a-SiCN:H with 39 at.% H (modeled as Si$_{36}$N$_{22}$C$_{28}$H$_{54}$), reaction Si-CH3 + HF → Si-F + CH4 of one molecule with one Si-CH3 bond, a single 1.85 Å bond, picked for its low product energy, between the attacked Si (bound to 2 N, 2 C) and the leaving C (bound to 3 H, 1 Si, angles to the bond 108°, 110°, 114°) by transition-state theory on r2SCAN+rVV10 (remark: not checked against measurements; the glass is a bond-switching model; the highest of 2 saddles; no tunnelling or back reaction) => log₁₀(k$_{0}$/s⁻¹) at 25 °C, with the zero-point term absorbed into the prefactor k$_{0}$ 13.1, log10(k/s⁻¹) at 400 °C, with the molecule already next to the bond -0.9, log10 of the reaction rate per bond in s⁻¹ at 400 °C, in equilibrium with the gas at 1 bar -7.2, log₁₀(k$_{0}$/s⁻¹) at 400 °C, with the zero-point term absorbed into the prefactor k$_{0}$ 12.7, log10(k/s⁻¹) at 900 °C, with the molecule already next to the bond 4.8, log10 of the reaction rate per bond in s⁻¹ at 900 °C, in equilibrium with the gas at 1 bar -1.7
hydrogen-free silicon oxycarbide glass with 9 atomic percent carbon (simulated as Si$_{42}$C$_{10}$O$_{64}$), reaction Si-C + H2 → Si-H + H-C of one molecule with one Si-C bond, local environment of one typical 1.89 Å bond: 3 O and 1 C around the attacked Si, 4 Si around the leaving C, whose remaining bonds make 107°, 114° and 117° with that bond by transition-state theory on r2SCAN+rVV10 (remark: not checked against measurements; the glass is a bond-switching model; other bonds change too; no tunnelling or back reaction) => log₁₀(k$_{0}$/s⁻¹) at 900 °C, with the zero-point term absorbed into the prefactor k$_{0}$ 8.8